{"compound": "clean Ru(0001) vs. methylated amorphous SiO₂ as a proxy for SiOCH, with Si-CH₃ and OH densities of 2.8 and 1.4 nm⁻²", "system": "initial uptake of bis(ethylcyclopentadienyl)ruthenium after the inhibitor thiophene (100 Pa; a full layer wherever it stays), precursor partial pressure 10 Pa", "method": "transition-state theory on rev-vdW-DF2//r2SCAN+rVV10 (no better than guessing on published processes)", "remark": "this method missed its lab check on sticking probabilities; first steps on ideal surfaces, not a film's selectivity; one patch of a glass that a learned potential made; the slab may have a lower form; this approach missed its lab check on selectivity; uptake on Ru(0001) is rough; uptake on SiOCH may be too high", "log10 uptake rate on Ru(0001) minus log10 uptake rate on SiOCH at 250 °C": 12.5, "log10 uptake rate on Ru(0001) minus log10 uptake rate on SiOCH at 350 °C": 9.8}